{"formula": "bare W(110)", "case": "full inhibitor layer of 1-hexyne (bound by BuCCH → C6H9* + ½ H2), 1.48 nm² cell, 5.4 molecules per nm²", "xc": "RPBE//r2SCAN+rVV10", "remark": "r2SCAN+rVV10 missed its lab check on layers' densities and losses; the full layer's count is a toss-up", "mean reaction energy per molecule [eV]": -2.08, "reaction energy for refilling the vacancy left by the most weakly bound molecule [eV]": -0.21}
{"formula": "Ru(10-11) with adsorbed CH3NC(CH2)NCH", "xc": "rev-vdW-DF2", "net adsorbate charge (Bader partitioning of the electron density) [e]": -0.96, "work function change upon adsorption at one adsorbate per 0.93 nm² [eV]": -0.73, "largest harmonic frequency of the adsorbed species [cm-1]": 3075}
{"formula": "α-stannous oxide", "case": "Sn vacancy (VSn), charge -2, atom: Sn with 4 O at 2.12 to 2.33 Å, 3.5 Å from the defect", "xc": "DFT (r2SCAN)", "ground-state q_Bader(Sn) [e]": 1.32, "shift in the QTAIM atomic charge of Sn from its value in the defect-free crystal [e]": 0.00}
{"formula": "zincblende zinc(II) selenide", "sg": "F-43m, No. 216", "case": "Cr incorporated on the Zn sublattice (CrZn)", "xc": "hybrid DFT (HSE06)", "remark": "this method missed its lab check", "most positive stable charge state [e]": 1, "minimum stable charge state [e]": -1}
{"formula": "2H-MoS2", "sg": "P63/mmc", "case": "interstitial F", "xc": "r2SCAN+rVV10", "dNN(F–S) at q = +1 [angstrom]": 1.61, "dNN(F–S) at q = -1 [angstrom]": 2.46}
{"formula": "wurtzite AlN", "sg": "P63mc", "case": "Au on Al's site, charge -2, no free-carrier scattering, 1e20 defects/cm³, averaged over directions", "xc": "PBEsol (partly with r2SCAN force constants) + T-matrix and Boltzmann transport", "remark": "the same calculation in r2SCAN missed its lab check on dopants that give free carriers; the defect's scattering is probably a little low; may not be converged in the phonon mesh; from a small supercell, whose images affect the defect strongly; rough, as an atom is too loosely held to be harmonic", "loss of lattice thermal conductivity (LTC) at room temperature [%]": 65, "extra thermal resistivity at room temperature [m K/kW]": 5.9}
{"formula": "the gas-phase protolysis ZrF4 + HI → ZrF3I + HF", "xc": "ωB97M-V//ωB97X-D3(BJ)", "remark": "this method missed its lab check on transition metals' reaction enthalpies", "molar reaction enthalpy ΔrH at T = 298 K [kJ/mol]": 43.1, "ΔrG(100 °C, 1 bar) [kJ/mol]": 40.4, "ΔrG(200 °C, 1 bar) [kJ/mol]": 40.0, "ΔrG(300 °C, 1 bar) [kJ/mol]": 39.5, "ΔrG(400 °C, 1 bar) [kJ/mol]": 39.1}
{"formula": "SiH3Cl adsorbed on Si-terminated ZrSi2(021) (axes c < a < b)", "xc": "detailed balance with unit sticking on rev-vdW-DF2", "remark": "this method missed its lab check on binding energies", "log10 k_des (s⁻¹) at 200 °C": 11.0, "log10 k_des (s⁻¹) at 300 °C": 11.7, "log10 k_des (s⁻¹) at 400 °C": 12.2}
{"formula": "β-silicon nitride", "case": "C in an interstitial position (C_i), total magnetic moment 0 μB for q = +2 and 1 μB for q = +1", "xc": "DFT (r2SCAN)", "remark": "such values missed their lab check", "emission bandwidth at 0 K for electron capture by a center of charge +2 [eV]": 0.40}
{"formula": "short-circuited SrRuO3/BaTiO3/SrRuO3 (001) capacitor with a tetragonal P4mm film and SrO-terminated electrodes", "case": "abrupt interfaces, cubic perovskite SrRuO3 strained to match a single-domain, TiO2-terminated film of 17 cation planes, biaxial film strain -3%, planes numbered from the film face carrying negative bound charge", "xc": "r2SCAN+rVV10", "remark": "not checked against measurements", "average cation charge from Bader analysis in cation layer 13 [e]": 2.28, "average cation charge from Bader analysis in cation layer 14 [e]": 1.56, "average cation charge from Bader analysis in cation layer 15 [e]": 2.28, "average cation charge from Bader analysis in cation layer 16 [e]": 1.55, "average cation charge from Bader analysis in cation layer 17 [e]": 2.27}
{"formula": "reaction chain-C6* → CCCCC* + C* on Si-terminated MnP-type RhSi(011) (axes b < a < c)", "case": "chain-C6: a chain of bare carbon atoms", "xc": "r2SCAN+rVV10//rev-vdW-DF2", "remark": "not checked against measurements", "surface reaction energy ΔE, each adsorbate in its own cell [eV]": 0.98}
{"formula": "tetragonal (P42/nmc) ZrO2 with Ba on 3.12% of the cation sites and compensating vacancies on 1.56% of the O sites", "case": "clamped to the polar phase's (111) plane at +1% biaxial strain, in its own lowest orientation, one quasi-random Zr31BaO63 cell", "xc": "r2SCAN+rVV10", "remark": "not checked against measurements; the tetragonal cell is distorted, and is tetragonal only on average", "pseudocubic short-axis length [angstrom]": 5.120, "length of the middle pseudocubic axis [angstrom]": 5.139, "largest pseudocubic lattice parameter [angstrom]": 5.215}
{"formula": "the reaction MoHF5* + H* → MoF5* + H2* on Mo(110)", "xc": "harmonic transition-state theory on RPBE//rev-vdW-DF2", "remark": "only an estimate, as no saddle converged", "log10 of the forward rate constant in s⁻¹ at 200 °C, per site at unit coverages": 2.1, "log10 of the forward rate constant in s⁻¹ at 300 °C, per site at unit coverages": 4.4, "log10 of the forward rate constant in s⁻¹ at 400 °C, per site at unit coverages": 6.0, "lg(k_rev/s⁻¹) at 300 °C, site-normalised, unit coverages": 3.9}
{"formula": "an isolated pair of neutral Na and Cs atoms", "case": "lowest electronic state found", "xc": "scalar-relativistic r2SCAN", "HOMO eigenvalue at an interatomic distance of 0.2 Å [eV]": -3.22, "HOMO eigenvalue at an interatomic distance of 0.25 Å [eV]": -3.80, "HOMO eigenvalue at an interatomic distance of 0.3 Å [eV]": -3.78, "HOMO eigenvalue at an interatomic distance of 0.4 Å [eV]": -1.85, "HOMO eigenvalue at an interatomic distance of 0.45 Å [eV]": -2.95, "HOMO eigenvalue at an interatomic distance of 0.5 Å [eV]": -2.76}
{"formula": "bare TiN(100)", "case": "C atom (bonded to 3 H and N; one of 2 alike) of intact adsorbed SiMe3(NMe2), coverage 0.86 per nm²", "xc": "PBEsol ΔSCF on r2SCAN+rVV10 geometries", "remark": "its lab check passed, but had no case like this; the hole is probably overscreened in this small cell", "C 1s binding energy (referenced to the Fermi level, calibrated to one measured line) [eV]": 286.87}
{"formula": "OH-terminated amorphous Al2O3 (7.2 OH nm⁻²)", "case": "reaction O-H* + Mo(NtBu)2(NMe2)2 → O-Mo(NtBu)2(NMe2)* + HNMe2 (Mo(NtBu)2(NMe2)2 = bis(tert-butylimido)bis(dimethylamido)molybdenum) at a full inhibitor layer of butylphosphonic acid (bound by BuPO3H2 + OH* → PC4H10O3* + H2O; 5.4 per nm²), less one molecule per cell,, surface cell area 1.11 nm²", "xc": "HSE06-D3(BJ)//r2SCAN+rVV10", "remark": "not checked against measurements; crowded by its periodic images; from a constrained structure, not a true saddle; one patch of a glass that a learned potential made; the reference layer relaxed to a lower form; the slab has a lower form", "activation barrier from the adsorbed state [eV]": 8.85}
{"formula": "rhodium metal", "sg": "Fm-3m, No. 225", "case": "Rh interstitial at the 1/2⟨110⟩ edge dislocation, 1/2⟨110⟩(111) slip system, dislocation line along ⟨112⟩, one defect every 9.3 Å along the dislocation", "xc": "r2SCAN on PBEsol geometries", "remark": "this method missed its lab check in other metals; may not be converged with the cell's size", "dislocation binding energy Eb (Eb > 0 means attraction) [eV]": 4.15}
{"formula": "3C-silicon carbide", "case": "La incorporated on the Si sublattice (LaSi), charge state q = 0, spin S = 1/2, defect density 1×10²⁰ cm⁻³", "xc": "HSE06 (partly with r2SCAN force constants) + T-matrix and Boltzmann transport", "remark": "the same calculation in r2SCAN missed its lab check; leaves out scattering by the defect's spin or reorientation; from a small supercell, whose images affect the defect strongly", "mean phonon-defect scattering rate at 2 THz (force-constant perturbation only) [ns⁻¹]": 1.4, "mean phonon-defect scattering rate at 3 THz (force-constant perturbation only) [ns⁻¹]": 13, "mean phonon-defect scattering rate at 4 THz (force-constant perturbation only) [ns⁻¹]": 220, "mean phonon-defect scattering rate at 6 THz (force-constant perturbation only) [ns⁻¹]": 190, "mean phonon-defect scattering rate at 8 THz (force-constant perturbation only) [ns⁻¹]": 140, "mean phonon-defect scattering rate at 12 THz (force-constant perturbation only) [ns⁻¹]": 65}
{"formula": "amorphous phase of In-Ga-Zn-O with 10:1:1 cation stoichiometry", "case": "In atom (bonded to 5 O at 2.07 to 2.21 Å), pristine structure from quench run 1", "xc": "LAK on r2SCAN geometries", "remark": "such values missed their lab check, which had only other elements; a learned potential made the glass; the sign means little, as η is near 1", "¹¹⁵In quadrupolar coupling constant C_Q [MHz]": 195}
{"formula": "Si(100)-(2×1) with coadsorbed OH and H (one pair per dimer, all OH along one edge of the dimer row)", "case": "band of the antisymmetric deformation of CH3 bonded to N (mixed with the antisymmetric deformation of CH3 bonded to C; the lower in wavenumber of 2 such; 3 modes per cell) at the reacting site after the step O-H* + Hf(NEtMe)4 → O-Hf(NEtMe)3* + HNEtMe, 1.2 nm² surface cell", "xc": "r2SCAN+rVV10", "remark": "the product may have lower forms", "intensity-weighted average harmonic wavenumber [cm-1]": 1444, "harmonic frequency with H replaced by D [cm-1]": 1038}
{"formula": "HfF4(100) with one added HfF4 unit", "case": "reaction Hf* + 4 F* + 2 SiCl4(g) → HfF2Cl2(g) + 2 SiFCl3(g) at the added Hf atom (originally bonded to 6 F), 1.52 nm² cell", "xc": "HSE06-D3(BJ)//r2SCAN+rVV10", "remark": "r2SCAN+rVV10 missed its lab check on which materials etch", "net reaction energy per atom removed [eV]": 1.07}
{"formula": "one N atom replacing one O atom in amorphous In-Ga-Zn oxide (In:Ga:Zn atomic ratio 2:2:1)", "case": "O site originally coordinated by Ga (1.83 Å), Zn (1.99 Å) and In (2.18 Å), EF at the CBM, referenced to ½N2 and ½O2", "xc": "DFT (r2SCAN)", "remark": "a learned potential made the glass; not checked against measurements, and a related check on crystals missed; one site in one model", "defect formation energy E^f[X^q] for q = +1 [eV]": 5.58, "defect formation energy E^f[X^q] for q = -1 [eV]": 4.35}
{"formula": "La-doped zinc-blende Ga0.75Sc0.25N (12.5% of cations replaced)", "case": "unstressed, disorder represented by a single Ga30Sc12La6N48 quasirandom cell", "xc": "r2SCAN+rVV10", "mean qB(Ga) [e]": 1.60, "mean qB(Sc) [e]": 1.87, "mean qB(La) [e]": 1.81, "mean qB(N) [e]": -1.69}
{"formula": "the reaction Ti(CH3CH(CH3)O)2* → Ti(CH3CH(CH3)O)* + CH3CH(CH3)O* on Al-terminated γ-TiAl(110)", "xc": "RPBE//rev-vdW-DF2", "remark": "this method puts whole depositions too far uphill; may include the slab's own magnetism", "surface reaction energy ΔE, each adsorbate in its own cell [eV]": 0.80}
{"formula": "the reaction SiH2CH3* → CH3* + SiH2* on Cu(111)", "xc": "optB88-vdW//rev-vdW-DF2", "remark": "not checked against measurements", "surface reaction energy ΔE, each adsorbate in its own cell [eV]": 0.99}
{"formula": "InGaZnO4 quenched into the amorphous state at 270 K ps⁻¹", "case": "In atom (bonded to 4 O; to 5 O without the defect; 2.51 Å from the defect) at an O vacancy (charge 0; the missing O was bonded to 1 In, 2 Ga and 1 Zn; nearest metals Ga at 1.5 Å, Zn at 1.7 Å, Ga at 2.4 Å, In at 2.5 Å and In at 3.5 Å)", "xc": "LAK on r2SCAN geometries", "remark": "such values missed their lab check, which had only other elements; a learned potential made the glass", "¹¹⁵In quadrupolar coupling constant C_Q [MHz]": 173}
{"formula": "nanosheet of InSe with 3 quadruple layers arranged as AbbA BccB CaaC", "case": "bottom-up stacking notation, uppercase anions", "xc": "r2SCAN+rVV10", "remark": "not checked against measurements", "binding energy per pair of adjacent layers [meV/Å²]": 14.85, "dipole potential step (upper vacuum relative to lower vacuum) [mV]": -1.3, "out-of-plane 2D polarization (positive upward) [pC/m]": -0.012}
{"formula": "amorphous HfO2 with 6.7 OH per nm²", "case": "reaction O-H* + GeH4 → O-GeH3* + H2, 1.19 nm² cell, gas at 10 Pa", "xc": "transition-state theory on HSE06-D3(BJ)//r2SCAN+rVV10", "remark": "r2SCAN+rVV10 missed its lab check on sticking probabilities; one patch of a glass that a learned potential made", "Arrhenius activation energy referenced to the adsorbed state at 250 °C [eV]": 1.55, "decadic logarithm of the rate coefficient in s⁻¹ for reaction out of the adsorbed state at 250 °C": -4.6, "decadic logarithm of the reverse reaction rate constant, k in s⁻¹, at 250 °C": -0.1, "log10 γ (γ = reaction probability per collision) at 250 °C": -14.6}
{"formula": "an adlayer of atomic N on N-terminated ε-TaN(10-11)", "case": "1.12 nm² cell", "xc": "rev-vdW-DF2", "remark": "lies above a mixture of thinner and denser layers in rev-vdW-DF2", "φ (coverage 5.4 nm⁻²) [eV]": 5.48, "Bader net charge per adsorbed species (mean) at 5.4/nm² [e]": -1.28}
{"formula": "amorphous phase of In-Ga-Zn-O with 5:1:6 cation stoichiometry", "case": "O atom (bonded to 2 In and 1 Ga; 2.99 Å from the defect) at an O vacancy holding one H (charge -1; as H on metal; the missing O was bonded to 1 In, 1 Ga and 1 Zn; nearest metals In at 1.7 Å, In at 2.0 Å, In at 2.3 Å, Zn at 2.3 Å and Zn at 3.7 Å)", "xc": "DFT (r2SCAN)", "remark": "not checked against measurements; a learned potential made the glass; the structure isn't a minimum in HSE06; metals trap two of the electrons, and in HSE06 such forms are almost never as stable as charge +1; without the cell's charged background, about 0.2 eV higher per unit of positive charge; with the core hole its sign may differ", "initial-state ΔBE(O 1s) vs. the O mean in the defect-free film [eV]": -0.17, "initial-state O 1s core-level binding energy shift relative to the same atom in the defect-free structure [eV]": -0.06}
{"formula": "amorphous phase of In-Ga-Zn-O with 4:1:1 cation stoichiometry", "case": "O atom (bonded to 3 In and 1 Zn; 3.42 Å from the defect) at an O vacancy holding one H (charge -1; as H on metal; the missing O was bonded to 3 In and 1 Zn; nearest metals Ga at 1.7 Å, In at 1.7 Å, In at 2.5 Å, In at 2.9 Å and Zn at 3.2 Å)", "xc": "LAK on r2SCAN geometries", "remark": "such values missed their lab check; a learned potential made the glass; metals trap two of the electrons, and in HSE06 such forms are almost never as stable as charge +1", "nuclear quadrupole coupling constant C_Q of ¹⁷O [MHz]": 2.03}
{"formula": "O-vacancy defect in a-In-Ga-Zn-O of metal composition In:Ga:Zn = 5:1:3 (atomic)", "case": "mean of O bonded to 3 In and 1 Zn", "xc": "DFT (r2SCAN)", "remark": "a learned potential made the glass; not checked against measurements", "E − ⟨E⟩ over O sites at q = +2 [eV]": -0.07}